{"compound": "AgAu4", "space_group": "I4/m", "method": "r2SCAN", "ρ [g/cc]": 17.02, "formation energy ΔEcp relative to the most competing phases [meV atom⁻¹]": 3, "cohesive energy [eV per atom]": 3.36, "electronic density of states at the Fermi level N(EF) [per eV per atom]": 0.26}
{"compound": "NaCaTi2VSiO10", "space_group": "P21", "method": "r2SCAN", "ρ [g/cc]": 3.46, "cohesive energy [eV per atom]": 6.21}
{"compound": "C1 Ge3 Zr5", "space_group": "P6₃/mcm, hexagonal", "method": "r2SCAN", "ρ [g/cc]": 7.11, "formation energy ΔEcp relative to the most competing phases [meV atom⁻¹]": -13, "cohesive energy [eV per atom]": 6.26, "electronic density of states at the Fermi level N(EF) [per eV per atom]": 0.58}
{"compound": "Hg1 Mg2", "space_group": "I4₁/amd, tetragonal", "method": "r2SCAN", "ρ [g/cc]": 6.65, "formation energy ΔEcp relative to the most competing phases [meV atom⁻¹]": 63, "cohesive energy [eV per atom]": 1.46, "electronic density of states at the Fermi level N(EF) [per eV per atom]": 0.34}
{"compound": "P1 Re1 S1", "space_group": "P2₁/c, monoclinic", "method": "r2SCAN", "ρ [g/cc]": 9.04, "cohesive energy [eV per atom]": 5.08, "electronic density of states at the Fermi level N(EF) [per eV per atom]": 0.091}
{"compound": "chalcostibite copper antimony disulphide", "method": "r2SCAN", "ρ [g/cc]": 4.93, "cohesive energy [eV per atom]": 3.41, "expt.": "density 4.95 g/cm³ (chalcostibite, natural mineral)"}
{"compound": "Ac1 O4 Ta1", "space_group": "C2/c, monoclinic", "method": "r2SCAN", "ρ [g/cc]": 8.80, "formation energy ΔEcp relative to the most competing phases [meV atom⁻¹]": 25, "cohesive energy [eV per atom]": 7.31}
{"compound": "Be3 Cu1", "space_group": "I4/mmm, tetragonal", "method": "r2SCAN", "ρ [g/cc]": 4.29, "formation energy ΔEcp relative to the most competing phases [meV atom⁻¹]": 58, "electronic density of states at the Fermi level N(EF) [per eV per atom]": 0.16}
{"compound": "Be6 Rh1", "space_group": "P-6m2, hexagonal", "method": "r2SCAN", "ρ [g/cc]": 4.26, "formation energy ΔEcp relative to the most competing phases [meV atom⁻¹]": 46, "electronic density of states at the Fermi level N(EF) [per eV per atom]": 0.18}
{"compound": "Pd2GaAl", "space_group": "Fm-3m", "method": "r2SCAN", "ρ [g/cc]": 8.98, "formation energy ΔEcp relative to the most competing phases [meV atom⁻¹]": 71, "cohesive energy [eV per atom]": 4.38, "electronic density of states at the Fermi level N(EF) [per eV per atom]": 0.31}
{"compound": "Mg3 Zn1", "space_group": "I4/mmm, tetragonal", "method": "r2SCAN", "ρ [g/cc]": 2.88, "cohesive energy [eV per atom]": 1.65, "electronic density of states at the Fermi level N(EF) [per eV per atom]": 0.345, "expt.": "Mg3 Zn1 (amorphous): density 2.65 g/cm³ (metallic glass)"}
{"compound": "Be2 H3 I2 Li1", "space_group": "P321, trigonal", "method": "vdW-DF-cx", "ρ [g/cc]": 3.38, "formation energy ΔEcp relative to the most competing phases [meV atom⁻¹]": 13}
{"compound": "Co3 Si1 Sn2", "space_group": "P6/mmm, hexagonal", "method": "r2SCAN", "ρ [g/cc]": 7.94, "cohesive energy [eV per atom]": 4.12, "electronic density of states at the Fermi level N(EF) [per eV per atom]": 0.73}
{"compound": "LaIr2Ge2", "space_group": "P4/nmm", "method": "r2SCAN", "ρ [g/cc]": 11.82, "formation energy ΔEcp relative to the most competing phases [meV atom⁻¹]": -60, "electronic density of states at the Fermi level N(EF) [per eV per atom]": 0.53}
{"compound": "Cl6 I3 Sc1", "space_group": "R-3, rhombohedral", "method": "r2SCAN+rVV10", "ρ [g/cc]": 3.38, "cohesive energy [eV per atom]": 2.74}
{"compound": "N2 W1 Zn1", "space_group": "P-6m2, hexagonal", "method": "B3LYP", "ρ [g/cc]": 9.78}
{"compound": "Bi3 Mg4 Na4 Sb1", "space_group": "Pmc2₁, orthorhombic", "method": "r2SCAN+rVV10", "ρ [g/cc]": 4.78, "formation energy ΔEcp relative to the most competing phases [meV atom⁻¹]": 39, "cohesive energy [eV per atom]": 2.36}
{"compound": "In3 Li1", "space_group": "I4/mmm, tetragonal", "method": "r2SCAN", "ρ [g/cc]": 6.34, "formation energy ΔEcp relative to the most competing phases [meV atom⁻¹]": 12, "cohesive energy [eV per atom]": 2.39, "electronic density of states at the Fermi level N(EF) [per eV per atom]": 0.33}
{"compound": "Y-123 (yttrium barium cuprate)", "method": "r2SCAN", "ρ [g/cc]": 6.43, "formation energy ΔEcp relative to the most competing phases [meV atom⁻¹]": 9, "cohesive energy [eV per atom]": 5.12, "electronic density of states at the Fermi level N(EF) [per eV per atom]": 0.19, "expt.": "density 6.38 g/cm³ (X-ray density)"}
{"compound": "CsCl-type TiBe", "method": "r2SCAN", "ρ [g/cc]": 3.76, "formation energy ΔEcp relative to the most competing phases [meV atom⁻¹]": 27, "cohesive energy [eV per atom]": 4.40, "electronic density of states at the Fermi level N(EF) [per eV per atom]": 0.24}
{"compound": "SrTeO₃ (strontium tellurite)", "space_group": "R3m, rhombohedral", "method": "r2SCAN", "ρ [g/cc]": 4.77, "cohesive energy [eV per atom]": 4.42, "expt.": "SrTeO3 (phase not stated): density 4.82 g/cm³"}
{"compound": "C3 F2 Hf4", "space_group": "P-3m1, trigonal", "method": "r2SCAN+rVV10", "ρ [g/cc]": 11.27, "formation energy ΔEcp relative to the most competing phases [meV atom⁻¹]": 74, "cohesive energy [eV per atom]": 7.59, "electronic density of states at the Fermi level N(EF) [per eV per atom]": 0.17}
{"compound": "B2 Os1 Ru1", "space_group": "Imm2, orthorhombic", "method": "r2SCAN", "ρ [g/cc]": 12.67, "formation energy ΔEcp relative to the most competing phases [meV atom⁻¹]": 85, "cohesive energy [eV per atom]": 6.89, "electronic density of states at the Fermi level N(EF) [per eV per atom]": 0.56}
{"compound": "Br6 Cu1 Li1 Te1", "space_group": "R3, rhombohedral", "method": "r2SCAN+D4", "ρ [g/cc]": 4.40}
{"compound": "Ca1 In1 N1", "space_group": "Cmcm, orthorhombic", "method": "r2SCAN+rVV10", "ρ [g/cc]": 5.30, "formation energy ΔEcp relative to the most competing phases [meV atom⁻¹]": -62, "cohesive energy [eV per atom]": 4.02, "electronic density of states at the Fermi level N(EF) [per eV per atom]": 0.04}
{"compound": "HfO(SO₄) (hafnyl sulfate)", "space_group": "Cmcm, orthorhombic", "method": "r2SCAN+D4", "ρ [g/cc]": 4.30}
{"compound": "Cs2 F6 K1 Tl1", "space_group": "Fm-3m, cubic", "method": "r2SCAN", "ρ [g/cc]": 4.99, "formation energy ΔEcp relative to the most competing phases [meV atom⁻¹]": -33, "cohesive energy [eV per atom]": 3.64}
{"compound": "Co1 Li2 Ni1 O4", "space_group": "P2/m, monoclinic", "method": "r2SCAN+U", "ρ [g/cc]": 4.97, "formation energy ΔEcp relative to the most competing phases [meV atom⁻¹]": 10, "electronic density of states at the Fermi level N(EF) [per eV per atom]": 0.03}
{"compound": "Ti2GeN", "space_group": "P63/mmc", "method": "r2SCAN", "ρ [g/cc]": 5.90, "electronic density of states at the Fermi level N(EF) [per eV per atom]": 0.49}
{"compound": "Hg2 K1 Sm2 Tl1", "space_group": "P4/mmm, tetragonal", "method": "r2SCAN", "ρ [g/cc]": 8.74, "electronic density of states at the Fermi level N(EF) [per eV per atom]": 0.604}
{"compound": "NbGe₂ (niobium digermanide)", "space_group": "P6₂22, hexagonal", "method": "r2SCAN", "ρ [g/cc]": 8.15, "formation energy ΔEcp relative to the most competing phases [meV atom⁻¹]": -33, "cohesive energy [eV per atom]": 5.06, "electronic density of states at the Fermi level N(EF) [per eV per atom]": 0.47, "expt.": "density 8.295 g/cm³ (CrSi2 type, X-ray density)"}
{"compound": "CsKAsP2", "space_group": "Fmmm", "method": "r2SCAN", "ρ [g/cc]": 3.00, "formation energy ΔEcp relative to the most competing phases [meV atom⁻¹]": 24, "cohesive energy [eV per atom]": 2.79}